- Mg₃WO₆ (Pa3̄): r2SCAN meta-GGA NN W–O separation 1.85 Å, NN Mg–O separation 1.97 Å
- ordered Hf₁.₅Zr₁.₅Sn (Pmmm): r2SCAN meta-GGA NN Hf–Sn separation 3.13 Å, NN Hf–Zr separation 3.13 Å, shortest Zr–Zr bond length 3.13 Å